Calculated properties

[PBEsol] (110) tetragonal Co1 Ni1 Si1 Sn1 surface (P4mm), 6.8 Å slab: DOS near EF (about ±0.2 eV) = 0.684 states/eV per atom